Calculated properties

TiRuB (P-62m) by PBEsol → ρph(300 K) along the most conductive axis 42.45 μΩ cm, ρ_max/ρ_min over crystal directions 2.01, phonon contribution to the electrical resistivity at 77 K (Ziman formula) 3.04 μΩ cm, temperature coefficient of resistivity (TCR) due to electron-phonon scattering at 300 K 0.46 % per K, Drude relaxation time at 300 K 12.0 fs, Drude plasma frequency ωp from PBEsol 2.53 eV
LaSnBi (No. 63) by PBEsol → ρph(300 K) along the most conductive axis 13.72 μΩ cm, ρ_max/ρ_min over crystal directions 5.03, phonon contribution to the electrical resistivity at 77 K (Ziman formula) 4.06 μΩ cm, temperature coefficient of resistivity (TCR) due to electron-phonon scattering at 300 K 0.34 % per K, Drude relaxation time at 300 K 12.0 fs, Drude plasma frequency ωp from PBEsol 4.57 eV
YbGaAl (No. 164) by PBEsol → ρph(300 K) along the most conductive axis 13.75 μΩ cm, ρ_max/ρ_min over crystal directions 2.80, phonon contribution to the electrical resistivity at 77 K (Ziman formula) 2.68 μΩ cm, temperature coefficient of resistivity (TCR) due to electron-phonon scattering at 300 K 0.368 % per K, Drude relaxation time at 300 K 50.2 fs, Drude plasma frequency ωp from PBEsol 2.36 eV
LiCoGe (No. 129) by PBEsol → ρph(300 K) along the most conductive axis 15.37 μΩ cm, ρ_max/ρ_min over crystal directions 3.05, phonon contribution to the electrical resistivity at 77 K (Ziman formula) 2.86 μΩ cm, temperature coefficient of resistivity (TCR) due to electron-phonon scattering at 300 K 0.37 % per K, Drude relaxation time at 300 K 25.2 fs, Drude plasma frequency ωp from PBEsol 3.13 eV
CsNi3HgS2 (No. 166) by PBEsol → ρph(300 K) along the most conductive axis 7.12 μΩ cm, ρ_max/ρ_min over crystal directions 578.99, phonon contribution to the electrical resistivity at 77 K (Ziman formula) 1.73 μΩ cm, temperature coefficient of resistivity (TCR) due to electron-phonon scattering at 300 K 0.37 % per K, Drude relaxation time at 300 K 52.4 fs, Drude plasma frequency ωp from PBEsol 2.96 eV
lanthanum monochloride (No. 194) by PBEsol → ρph(300 K) along the most conductive axis 11.69 μΩ cm, ρ_max/ρ_min over crystal directions 18.87, line resistivity at 8 nm linewidth and 300 K (square cross-section) 20.2 μΩ cm
PdTeSe (No. 156) by r²SCAN → ρph(300 K) along the most conductive axis 24.89 μΩ cm
Pt3HgTl2 (No. 191) by PBEsol → ρph(300 K) along the most conductive axis 9.03 μΩ cm, ρ_max/ρ_min over crystal directions 2.75, phonon contribution to the electrical resistivity at 77 K (Ziman formula) 3.45 μΩ cm, temperature coefficient of resistivity (TCR) due to electron-phonon scattering at 300 K 0.34 % per K, Drude relaxation time at 300 K 11.5 fs, Drude plasma frequency ωp from PBEsol 5.22 eV
Zr4C3O (No. 221) by PBEsol → ρph(300 K) along the most conductive axis 18.96 μΩ cm, ρ_max/ρ_min over crystal directions 1.00, phonon contribution to the electrical resistivity at 77 K (Ziman formula) 1.51 μΩ cm, temperature coefficient of resistivity (TCR) due to electron-phonon scattering at 300 K 0.462 % per K, Drude relaxation time at 300 K 9.8 fs, Drude plasma frequency ωp from PBEsol 5.13 eV
Zr2Cd (I4/mmm) by PBEsol → ρph(300 K) along the most conductive axis 27.44 μΩ cm, ρ_max/ρ_min over crystal directions 1.10, phonon contribution to the electrical resistivity at 77 K (Ziman formula) 4.95 μΩ cm, temperature coefficient of resistivity (TCR) due to electron-phonon scattering at 300 K 0.354 % per K, Drude relaxation time at 300 K 9.4 fs, Drude plasma frequency ωp from PBEsol 4.29 eV
CeIr (No. 63) by r²SCAN → ρph(300 K) along the most conductive axis 14.65 μΩ cm
RbPd2As2 (No. 12) by PBEsol → ρph(300 K) along the most conductive axis 26.45 μΩ cm, ρ_max/ρ_min over crystal directions 26.12, phonon contribution to the electrical resistivity at 77 K (Ziman formula) 8.56 μΩ cm, temperature coefficient of resistivity (TCR) due to electron-phonon scattering at 300 K 0.351 % per K, Drude relaxation time at 300 K 10.4 fs, Drude plasma frequency ωp from PBEsol 3.24 eV
Ti4InC2S (No. 187) by PBEsol → ρph(300 K) along the most conductive axis 13.79 μΩ cm, ρ_max/ρ_min over crystal directions 2.39, phonon contribution to the electrical resistivity at 77 K (Ziman formula) 1.39 μΩ cm, temperature coefficient of resistivity (TCR) due to electron-phonon scattering at 300 K 0.44 % per K, Drude relaxation time at 300 K 33.5 fs, Drude plasma frequency ωp from PBEsol 2.92 eV
Li4Ni5Al9 (No. 164) by PBEsol → ρph(300 K) along the most conductive axis 6.99 μΩ cm, ρ_max/ρ_min over crystal directions 1.50, phonon contribution to the electrical resistivity at 77 K (Ziman formula) 0.72 μΩ cm, temperature coefficient of resistivity (TCR) due to electron-phonon scattering at 300 K 0.411 % per K, Drude relaxation time at 300 K 20.0 fs, Drude plasma frequency ωp from PBEsol 5.58 eV
YbGaSn (No. 194) by PBEsol → ρph(300 K) along the most conductive axis 21.16 μΩ cm, ρ_max/ρ_min over crystal directions 3.04, phonon contribution to the electrical resistivity at 77 K (Ziman formula) 5.46 μΩ cm, temperature coefficient of resistivity (TCR) due to electron-phonon scattering at 300 K 0.347 % per K
Ba3Al2Si2 (No. 71) by PBEsol → ρph(300 K) along the most conductive axis 48.58 μΩ cm, ρ_max/ρ_min over crystal directions 28.91, phonon contribution to the electrical resistivity at 77 K (Ziman formula) 20.20 μΩ cm, temperature coefficient of resistivity (TCR) due to electron-phonon scattering at 300 K 0.36 % per K, Drude relaxation time at 300 K 9.3 fs, Drude plasma frequency ωp from PBEsol 2.17 eV
Sn4As3 (No. 166) by r²SCAN → ρph(300 K) along the most conductive axis 20.02 μΩ cm
LaRu2As2 (No. 139) by r²SCAN → ρph(300 K) along the most conductive axis 43.53 μΩ cm, ρ_max/ρ_min over crystal directions 3.81, phonon-limited resistivity at 77 K from the Ziman formula (r2SCAN) 19.88 μΩ cm, temperature coefficient of resistivity (TCR) due to electron-phonon scattering at 300 K, calculated with r2SCAN 0.34 % per K, Drude relaxation time at 300 K (r2SCAN) 3.2 fs, intraband plasma energy at the r2SCAN level 4.20 eV
YThP2 (P4/mmm) by PBEsol → ρph(300 K) along the most conductive axis 13.00 μΩ cm, ρ_max/ρ_min over crystal directions 1.07, phonon contribution to the electrical resistivity at 77 K (Ziman formula) 1.71 μΩ cm, temperature coefficient of resistivity (TCR) due to electron-phonon scattering at 300 K 0.38 % per K, Drude relaxation time at 300 K 17.3 fs, Drude plasma frequency ωp from PBEsol 4.61 eV
Sc2TlC (R-3m) by r²SCAN → ρph(300 K) along the most conductive axis 11.28 μΩ cm, ρ_max/ρ_min over crystal directions 14.20, phonon-limited resistivity at 77 K from the Ziman formula (r2SCAN) 3.34 μΩ cm, temperature coefficient of resistivity (TCR) due to electron-phonon scattering at 300 K, calculated with r2SCAN 0.355 % per K, Drude relaxation time at 300 K (r2SCAN) 23.0 fs, intraband plasma energy at the r2SCAN level 3.61 eV
Li2PtGe (No. 216) by PBEsol → ρph(300 K) along the most conductive axis 11.66 μΩ cm, ρ_max/ρ_min over crystal directions 1.00, phonon contribution to the electrical resistivity at 77 K (Ziman formula) 2.16 μΩ cm, temperature coefficient of resistivity (TCR) due to electron-phonon scattering at 300 K 0.36 % per K, Drude relaxation time at 300 K 7.7 fs, Drude plasma frequency ωp from PBEsol 7.37 eV
Sc2TcIn (P4/mmm) by PBEsol → ρph(300 K) along the most conductive axis 23.76 μΩ cm, ρ_max/ρ_min over crystal directions 1.22, phonon contribution to the electrical resistivity at 77 K (Ziman formula) 4.26 μΩ cm, temperature coefficient of resistivity (TCR) due to electron-phonon scattering at 300 K 0.36 % per K, Drude relaxation time at 300 K 8.2 fs, Drude plasma frequency ωp from PBEsol 4.86 eV
B2 PdBe by PBEsol → ρph(300 K) along the most conductive axis 9.57 μΩ cm, ρ_max/ρ_min over crystal directions 1.00, phonon contribution to the electrical resistivity at 77 K (Ziman formula) 1.18 μΩ cm, temperature coefficient of resistivity (TCR) due to electron-phonon scattering at 300 K 0.41 % per K, Drude relaxation time at 300 K 10.1 fs, Drude plasma frequency ωp from PBEsol 7.11 eV
NbVRe2 (No. 225) by PBEsol → ρph(300 K) along the most conductive axis 13.03 μΩ cm, ρ_max/ρ_min over crystal directions 1.00, line resistivity at 8 nm linewidth and 300 K (square cross-section) 31.6 μΩ cm